First-principles data

We ran r2SCAN on LiF (space group P63/mmc) and found that its low-frequency dielectric constant is 9.3. In experiments on LiF (phase not stated), the static permittivity is 8.9 (single crystal, 293 to 298 K, at 1 kHz).
When MgRuGe (space group P4/nmm) is calculated with PBEsol, the bulk resistivity at room temperature is 22.8 uOhm cm.
When Rb2PtH3Br3 (space group P31m) is calculated with r2SCAN, the formation enthalpy is -0.95 eV per atom.
When ZrC2N4 (space group Pbcn) is calculated with r²SCAN+D4, the calculated density is 2.65 g/cm3 and the E_hull (compound itself excluded from the hull) is 67 meV atom⁻¹.
When WNa3O3N (space group Pmn2_1) is calculated with r2SCAN, the calculated density is 4.15 g/cm3, the E_hull (compound itself excluded from the hull) is -6 meV atom⁻¹ and the cohesive energy is 4.85 eV per atom.
When AlLu (space group Pnma) is calculated with r²SCAN+rVV10, the atomic volume is 23.2 A^3/atom.
We ran r2SCAN on KLi2PS4 (space group I-42m) and found that its high-frequency relative permittivity is 3.84, its frequency of the lowest-lying optic mode at the zone centre is 88 1/cm and its highest zone-centre vibrational frequency including the LO shift is 576 1/cm.
When Ga2Na2S3 (space group C2/m) is calculated with r2SCAN, the magnetic moment is 0.00 μB per atom.
We ran r2SCAN on VTiH3 (space group P4/nmm) and found that its formation enthalpy is -0.41 eV per atom.
We ran r2SCAN on Li8B18O (space group C2/m) and found that its formation enthalpy is -0.46 eV per atom.
We ran optB86b-vdW on Sn2Bi2Te5 (space group P-3m1) and found that its atomic volume is 33.9 A^3/atom.
When orthorhombic AgCsCl2 is calculated with r2SCAN, the calculated density is 4.30 g/cm3, the E_hull (compound itself excluded from the hull) is -4 meV atom⁻¹ and the cohesive energy is 3.01 eV per atom.
When ScCdCsTe3 (space group Cmcm) is calculated with r²SCAN+rVV10, the formation enthalpy is -1.17 eV per atom.
When plumbous oxide (PbO) (space group Pnma) is calculated with r2SCAN, the high-frequency relative permittivity is 6.66.
When Na2Ti4O9 (space group C2/m) is calculated with r²SCAN, of the electrons alone, at long wavelengths, the n is 2.230 and the optical anisotropy Δn is 0.192.
We ran r2SCAN on Ni3ScLuB6 (space group Amm2) and found that its atomic volume is 9.8 A^3/atom.